ωB97X-D3(BJ) gives gaseous TiCp(OMe)2⁻ (singlet, anion of: (cyclopentadienyl)dimethoxotitanium) (remark: a ground state's spin is unsure; more diffuse functions might bind the anion more; the ion is at best metastable) an O-Ti-O bond angle of 113 degrees.